First-principles data

| Crystal | Symmetry | Method | V/N [Å³/atom] |
|---|---|---|---|
| Sr₂SnZrS₂O₄ | No. 87 | MACE-MPA-0 (machine-learned potential) | 17 |
| Zr3Ta2Si3 | P63/mcm | PBEsol | 17 |